Simulation summary

- YMo2Si2C (space group P4/mmm), Ge substituting for Si, 1 in 16: PBEsol+DMFT maximum long-time d-shell magnetic moment in the paramagnetic phase 0.117 Bohr magnetons, instantaneous d-shell moment (maximum over sites) 1.717 Bohr magnetons
- scandium iron carbide (Sc3FeC4) (space group Immm, orthorhombic), (010) face, thickness t = 10.8 Å: hybrid DFT (HSE06) magnetic moment 0.31 μ_B/atom
- titanium molybdenum telluride (TiMo3Te8) (space group Cm, monoclinic): r2SCAN+rVV10 lattice constant a 7.184 angstrom, b-axis lattice constant 27.96 angstrom, c-axis length 3.577 angstrom
- MoLuO4Cl (space group P-1, triclinic): DFT (LDA) calculated Eg^dir 3.135 eV
- potassium lanthanum tantalum oxide (KLaTa2O6) (space group Fm-3m, cubic), Sr_K, substituted fraction x = 1/4: r2SCAN+rVV10+SOC substitutional energy -0.45 eV
- RuCo4Ni2 (space group I4mm): DFT (r2SCAN) lattice constant a 2.519 angstrom, c-axis length 24.74 angstrom
- zinc mercury selenide (ZnHgSe2) (space group Cm, monoclinic): SevenNet-0+D3(BJ) (machine-learned potential) incompressibility 53 GPa
- yttrium chromium carbide (Y2Cr2C3) (space group C2/m, monoclinic): hybrid DFT (HSE06) calculated energy gap 0.00 eV
- RuCs2O2Cl4 (space group I4/mmm, tetragonal), (100) face, thickness t = 14.5 Å: hybrid DFT (HSE06) calculated Eg^dir 2.989 eV
- KTl2Br3 (space group Immm): DFT-PBEsol volume 35.2 Å³/atom
- SrAl3Si (space group I4mm), Zn substituting for Si, 1 in 5: MS-PBEl electronic density of states near the Fermi level (within about 0.4 eV) 0.317 states/eV per atom
- WMo3S6Te2 (space group P-6m2), Fe substituting for Mo (next to 6 S), 1 in 9: r2SCAN+rVV10 (remark: doubtful: the moment doesn't fit the electron count, so bands are partly filled on this k-mesh) calculated HOMO-LUMO gap 0.000 eV